{"formula": "monoclinic CaSi₂O₅", "xc": "vdW-DF3-opt2", "B0 [GPa]": 170, "observed": "bulk modulus = 178.2 GPa (titanite structure, A2/a, isothermal, high-pressure phase, K' fixed at 4, high-pressure X-ray diffraction)"}
{"formula": "MnGeAs2", "sg": "I-42d", "xc": "vdW-DF-cx", "E_form [eV atom⁻¹]": 0.1}